DFT results

[RPBE//rev-vdW-DF2] reaction Ru(Me-amd)2(CO)2* → Ru(Me-amd)(CO)2* + Me-amd* on Ru(0001) precovered with 7.5 O per nm², 1.59 nm² cell, Me-amd: N,N'-dimethylacetamidinate (remark: the barrier may be far too high, as the path may not begin at the reactant's lowest pose): ETS relative to the gas-phase reactant = 1.95 eV
[optB88-vdW//rev-vdW-DF2] RhCl(PF3)2* → RhCl(PF3)* + PF3* on Rh(211) precovered with 11.2 B atoms/nm², surface cell area 1.78 nm² (remark: the same calculation in rev-vdW-DF2 missed its lab check on clean surfaces' barriers; the surface itself rearranges): ETS relative to the gas-phase reactant = -3.93 eV
[r²SCAN+rVV10//rev-vdW-DF2] NiCl2* → NiCl* + Cl* step on Ni-terminated δ-Ni2Si(100), indexed with b < a < c, at an O precoverage of 9.6 nm⁻², surface cell area 1.05 nm² (remark: the same calculation in rev-vdW-DF2 missed its lab check on clean surfaces' barriers; the layer has a lower arrangement that the search missed; the barrier may be too high, as the path starts above the reactants' lowest state; the surface itself rearranges; the layer rearranges into a higher form than its reference, and a lower one may exist; may include a further rebuilding of the surface; the saddle is mainly another motion than the bond's breaking): ETS relative to the gas-phase reactant = -3.14 eV, transition-state destabilisation relative to the clean surface, both energies referenced to the gas (positive = less stable) = 0.33 eV
[r²SCAN+rVV10//rev-vdW-DF2] the reaction AlH3(N(CH3)3)* → AlH3* + N(CH3)3* on Mo(110) precovered with 2.3 acac per nm², 1.75 nm² cell, acac: acetylacetonate (remark: the same calculation in rev-vdW-DF2 missed its lab check on clean surfaces' barriers; the layer has a lower arrangement that the search missed; only an estimate, as no saddle converged): ETS relative to the gas-phase reactant = -1.94 eV
[r²SCAN+rVV10//rev-vdW-DF2] Ti(CH3)Cl3* → TiCl3* + CH3* on silicon-terminated C54-TiSi2(111) with 17.6 preadsorbed H/nm², surface cell area 1.36 nm² (remark: the same calculation in rev-vdW-DF2 missed its lab check on clean surfaces' barriers; the layer has a lower arrangement that the search missed; the barrier may be far too high, as the path may not begin at the reactant's lowest pose; the surface itself rearranges; the layer rearranges into a higher form than its reference, and a lower one may exist; the search may have missed a lower arrangement of the layer; may include a further rebuilding of the surface; only an estimate, as no saddle converged): ETS relative to the gas-phase reactant = 0.00 eV, transition-state destabilisation relative to the clean surface, both energies referenced to the gas (positive = less stable) = 0.93 eV
[RPBE//rev-vdW-DF2] IrH(CO)4* → IrH(CO)3* + CO* on NH/Ir(111) (NH precoverage = 5.8 nm⁻²), surface cell area 1.03 nm² (remark: the layer rearranges into a higher form than its reference, and a lower one may exist; an earlier saddle may be higher; the top lies below the separated reactants or products): ETS relative to the gas-phase reactant = -0.77 eV
[rev-vdW-DF2] reaction MoH2Cp2* → MoHCp2* + H* on Si-terminated tetragonal MoSi2(112) precovered with 6.1 Cl per nm², surface cell area 1.65 nm² (remark: this method missed its lab check on clean surfaces' barriers; the surface itself rearranges; the layer rearranges into a higher form than its reference, and a lower one may exist; the search may have missed a lower arrangement of the layer; may include a further rebuilding of the surface; getting through the layer probably has a higher barrier): ETS relative to the gas-phase reactant = -0.46 eV
[RPBE//rev-vdW-DF2] NbI5* → NbI4* + I* on H-precovered, Si-terminated NbSi2(10-12) (9.8 H/nm²), surface cell area 1.53 nm² (remark: the surface itself rearranges; the layer rearranges into a higher form than its reference, and a lower one may exist; any barrier to entering the layer is left out): ETS relative to the gas-phase reactant = 0.11 eV